{"compound": "decomposition of SiH3CH3* to CH3* + SiH3* on Si-terminated NiSi2(111) with an overlayer of 15.6 Si atoms nm⁻²", "system": "supercell area of 1.15 nm²", "method": "rev-vdW-DF2", "C-Si distance in the transition state (breaking bond) [Å]": 2.30, "magnitude of the transition state's imaginary frequency (rigid slab) [cm-1]": 513, "net Bader charge on the adsorbate in the transition state [e]": -0.10, "zero-point correction to the forward barrier [eV]": -0.06}
{"compound": "SiBr2CH3* decomposition to CH3* and SiBr2* over the Si-terminated (210) facet of HfSi (lattice parameters ordered b < c < a)", "method": "rev-vdW-DF2", "C-Si distance in the transition state (breaking bond) [Å]": 3.07, "magnitude of the transition state's imaginary frequency (rigid slab) [cm-1]": 85, "net Bader charge on the adsorbate in the transition state [e]": -0.91, "zero-point correction to the forward barrier [eV]": -0.07}
{"compound": "reaction SiHC(CH3)(NCH3)2* → Me-amd* + SiH* on Ni(111)", "system": "Me-amd: N,N'-dimethylacetamidinate", "method": "rev-vdW-DF2", "C-Si distance in the transition state (breaking bond) [Å]": 2.18, "magnitude of the transition state's imaginary frequency (rigid slab) [cm-1]": 115, "net Bader charge on the adsorbate in the transition state [e]": -0.24, "zero-point correction to the forward barrier [eV]": -0.02}
{"compound": "SiF2CH3* → CH3* + SiF2* on Si/Ti-terminated Ti5Si3(0001)", "method": "rev-vdW-DF2", "remark": "the program warned about an electronic state", "C-Si distance in the transition state (breaking bond) [Å]": 3.38, "magnitude of the transition state's imaginary frequency (rigid slab) [cm-1]": 69, "net Bader charge on the adsorbate in the transition state [e]": -1.17, "zero-point correction to the forward barrier [eV]": -0.09}